Mg<sub>4</sub>La<sub>2</sub>AlInO<sub>2</sub> (space group I4/mmm) | PBEsol | elastic stiffness coefficient c<sub>33</sub>: 180.9 GPa | elastic stiffness coefficient c<sub>44</sub>: 48.49 GPa | polycrystalline Poisson's ratio ν (Hill average): 0.233 | polycrystalline longitudinal elastic wave velocity v<sub>l</sub>: 5.311 km/s | isotropic aggregate V<sub>S</sub>: 3.135 km/s | Debye characteristic temperature from elastic data: 379.9 K
GaBP<sub>2</sub> (space group P3m1) | PBEsol | elastic stiffness coefficient c<sub>33</sub>: 310.8 GPa | elastic stiffness coefficient c<sub>44</sub>: 66.23 GPa | polycrystalline Poisson's ratio ν (Hill average): 0.207 | empirical-model Hv: 12.32 GPa | polycrystalline longitudinal elastic wave velocity v<sub>l</sub>: 7.618 km/s | isotropic aggregate V<sub>S</sub>: 4.633 km/s
Sc<sub>2</sub>TiN<sub>3</sub> (space group I4/mmm) | PBEsol | elastic stiffness coefficient c<sub>33</sub>: 500.1 GPa | elastic stiffness coefficient c<sub>44</sub>: 180.8 GPa | polycrystalline Poisson's ratio ν (Hill average): 0.191 | polycrystalline longitudinal elastic wave velocity v<sub>l</sub>: 10.07 km/s | isotropic aggregate V<sub>S</sub>: 6.223 km/s | Debye characteristic temperature from elastic data: 935.1 K
Ca<sub>2</sub>PtGaN (space group P4/mmm) | PBEsol | elastic stiffness coefficient c<sub>33</sub>: 250.4 GPa | elastic stiffness coefficient c<sub>44</sub>: 43.30 GPa | polycrystalline Poisson's ratio ν (Hill average): 0.301 | polycrystalline longitudinal elastic wave velocity v<sub>l</sub>: 4.395 km/s | isotropic aggregate V<sub>S</sub>: 2.345 km/s | Debye characteristic temperature from elastic data: 293.5 K